{"compound": "adsorbate-free Mo (110) facet", "system": "surface Mo atom (bonded to H and 10 Mo; level with the adsorbate-free surface's top heavy atom; one of 4 alike) beside reacted H2Se (split into Se (on Mo) and 2 × H (on Mo)), at a coverage of 0.89/nm²", "method": "PBEsol ΔSCF on r2SCAN+rVV10 geometries", "remark": "its lab check passed, but had no case like this; other products may be lower", "EB(Mo 3d5/2) (EF = 0, calibrated to one experimental line) [eV]": 227.73, "Mo 3d5/2 chemical shift referenced to the substrate's own Mo 3d5/2 line [eV]": -0.17}